Calculated properties

Compound, Symmetry, System, Method, Strain-induced change in total energy [meV/atom], Mean in-plane stress σ∥ (positive = tensile) [GPa]
kesterite copper zinc tin sulfide, -, +2.4% biaxial (110) strain at constant perpendicular cell length, r²SCAN, 11.74, 3.878
TiSn₃O₈, Immm, under biaxial strain of -2% in the (001) plane, MACE-MPA-0 (machine-learned potential), 14.92, -10.40